DFT results

compound; symmetry; case; theory; remark; result; observed
(11-20)-oriented ordered HfAs0.5P0.5 surface; No. 194; 3.7 Å thick film; LDA; -; work function 4.87 eV; -
MgW4Ir5; P4/mmm; (110) surface, 3.9 Å film; r2SCAN; -; density of states within about 0.2 eV of the Fermi level 0.855 states/eV per atom; -
CaSn2S3; No. 139; -; r2SCAN; -; volume 24.2 Å³ per atom; -
Ru2IrSi3; P4/mmm; neutral Ru vacancy, 24-atom cell; r2SCAN; -; density of states within about 0.4 eV of the Fermi level 0.359 states/eV per atom; -
BaBi2O6; P-31m; -; PBEsol; -; computed smallest direct gap 1.605 eV; band gap = 1.93 eV (PbSb2O6 type)
LaPtGeSi; No. 11; -; PET-OMat-S (machine-learned potential); -; formation energy -1.05 eV per atom; -
Hf4NiAl; No. 97; Ge substituting for Al, on 1 of 4 sublattice sites; r2SCAN; -; density of states within about 0.4 eV of the Fermi level 1.037 states/eV per atom; -
Ru2Co3NiAl6; No. 47; neutral C at an interstitial site, 24-atom supercell, referenced to the pure elements; MACE-MPA-0 (machine-learned potential); -; formation energy 2.40 eV; -
ScCuIn; No. 189; -; r2SCAN+SOC; -; density of states within about 0.2 eV of the Fermi level 0.358 states/eV per atom; -
ordered InP0.25As0.75; No. 166; -; r2SCAN; -; volume 22.4 Å³ per atom; -
Y2TeSe; P63/mmc; (11-20) surface, 10.2 Å film; HSE06; -; density of states within about 0.2 eV of the Fermi level 0.477 states/eV per atom; -
Pd4Ag5; I4/mmm; -; r2SCAN; doubtful; density of states within about 0.4 eV of the Fermi level 0.509 states/eV per atom; -
Be2Ru; P63/mmc; (10-10) surface, 3.7 Å film; r2SCAN; -; surface energy 3.08 J/m²; -
Sc4CuTe; P21/m; -; PBEsol; -; density of states within about 0.4 eV of the Fermi level 1.111 states/eV per atom; -
(101)-oriented Ag2Cu3 surface; No. 123; 8.3 Å thick film; r2SCAN+SOC; -; work function 4.30 eV; -
LaAg2Al2; No. 67; Au substituting for Ag (4-fold site), on 1 of 12 sublattice sites; r2SCAN; -; "lattice constant a 6.293 Å; lattice constant b 6.333 Å; lattice constant c 10.70 Å; mean distance from the doped site to its 4 nearest neighbours 2.583 Å; change in volume per atom -0.188 %"; -